DFT results

At the r²SCAN level, Na4VO4(OH) [Pnma, orthorhombic] shows a hole mass (along b) of 12 m_e, a hole mass (along a) of 18 m_e and a hole mass (along c) of 20 m_e.
According to r²SCAN+rVV10, C8H7O2RbTe [P21/c, monoclinic] has a hole mass (at 18° from the normal to the ab plane) of 1.2 m_e, a hole mass (along b) of 2.9 m_e and a hole mass (at 18° from a) of 33 m_e.
At the r²SCAN level, Na3Tm2ScO6 [C2/m] shows a hole mass (along a) of 2.0 m_e, a hole mass (along b) of 2.0 m_e and a hole mass (normal to the ab plane) of 4.9 m_e.
At the r²SCAN+U level, Ba2MnSi2O7 [C2/c, monoclinic] shows a hole mass (at 16° from a) of 35 m_e.
At the r²SCAN+rVV10 level, KCeSe4 [P4/nbm] shows a hole mass (in the ab plane) of 20 m_e.
According to r²SCAN+rVV10, Tb7RhI12 [R-3, rhombohedral] has a hole mass (in the ab plane) of 2.2 m_e and a hole mass (along c) of 1.8 m_e.
According to r²SCAN+rVV10, KSb5S8 [Pc, monoclinic] has a hole mass (at 20° from [101]) of 2.3 m_e, a hole mass (at 8° from [10−1]) of 9.3 m_e and a hole mass (along b) of 15 m_e.
At the r²SCAN+U level, NiVO3 [P-1, triclinic] shows a hole mass (at 22° from the normal to the bc plane) of 5.0 m_e and a hole mass (at 31° from the normal to the ac plane) of 10 m_e.
At the r²SCAN+U level, Ni2Pd3O8 [C2/m] shows a hole mass (normal to the ab plane) of 1.8 m_e, a hole mass (along a) of 3.4 m_e and a hole mass (along b) of 6.2 m_e.
According to r²SCAN, TmNpO4 [R-3m, rhombohedral] has a hole mass (in the ab plane) of 2.6 m_e and a hole mass (along c) of 2.1 m_e.
According to r²SCAN+U+rVV10, C4H6NiO6 [P21/c, monoclinic] has a hole mass (at 6° from the normal to the ab plane) of 3.0 m_e, a hole mass (along b) of 7.3 m_e and a hole mass (at 6° from a) of 8.1 m_e.
At the r²SCAN level, Cs2PdIrO4 [Amm2] shows a hole mass (along a) of 1.1 m_e and a hole mass (along b) of 45 m_e.
According to r²SCAN+rVV10, Ba3In2As4 [Pnnm, orthorhombic] has a hole mass (along c) of 0.17 m_e, a hole mass (along b) of 0.59 m_e and a hole mass (along a) of 5.3 m_e.
According to r²SCAN+rVV10, iodine monochloride (ICl) [P21/c, monoclinic] has a hole mass (along b) of 2.4 m_e, a hole mass (at 3° from a) of 4.0 m_e and a hole mass (at 3° from the normal to the ab plane) of 9.1 m_e.
According to r²SCAN+rVV10, TaTcS4 [Pm, monoclinic] has a hole mass (at 11° from a) of 0.65 m_e, a hole mass (along b) of 0.93 m_e and a hole mass (at 11° from the normal to the ab plane) of 1.7 m_e.
At the r²SCAN+rVV10 level, silver nitrite (AgNO2) [Imm2, orthorhombic] shows a hole mass (along c) of 1.2 m_e, a hole mass (along b) of 1.7 m_e and a hole mass (along a) of 2.8 m_e.
According to r²SCAN, CsHgAlF6 [Imma] has a hole mass (along a) of 1.3 m_e and a hole mass (along b) of 50 m_e.
At the r²SCAN+U level, CaPbMn2F8 [Cmmm, orthorhombic] shows a hole mass (along c) of 14 m_e, a hole mass (along a) of 15 m_e and a hole mass (along b) of 21 m_e.
At the r²SCAN+rVV10 level, Ba2YMnS5 [Cmc21] shows a hole mass (along a) of 2.5 m_e, a hole mass (along b) of 8.9 m_e and a hole mass (along c) of 17 m_e.
At the r²SCAN+rVV10 level, CsCoTiSe3 [P21/m, monoclinic] shows a hole mass (along b) of 1.7 m_e, a hole mass (along c) of 2.0 m_e and a hole mass (normal to the bc plane) of 18 m_e.
According to r²SCAN+rVV10, K2LaAcTe4 [P2/m, monoclinic] has a hole mass (along a) of 0.69 m_e, a hole mass (along b) of 0.69 m_e and a hole mass (normal to the ab plane) of 2.2 m_e.
At the r²SCAN+rVV10 level, C13H18N4O3 [C2/c, monoclinic] shows a hole mass (along c) of 1.7 m_e.
At the r²SCAN+rVV10 level, C26H26N2O3S [P1, triclinic] shows a hole mass (at 2° from a) of 6.3 m_e.
According to r²SCAN, CaZrSi2O7 [C2] has a hole mass (at 26° from a) of 2.3 m_e, a hole mass (along b) of 5.7 m_e and a hole mass (at 26° from the normal to the ab plane) of 6.0 m_e.